Computed values

formula, space group, experimental value, theory, PBEsol-calculated K_Reuss at 300 K [GPa]
ZB GaAs, -, "bulk modulus 74.66 GPa (298 K, isothermal)", "PBEsol, Reuss's bound at 300 K", 67.5
Mo2NiAl2B2, Cmmm, -, "PBEsol, Reuss's bound at 300 K", 211.4
α-Ta2C, P-3m1, -, "PBEsol, Reuss's bound at 300 K", 266
Cs2Mo3As3, P-6m2, -, "PBEsol, Reuss's bound at 300 K", 30.8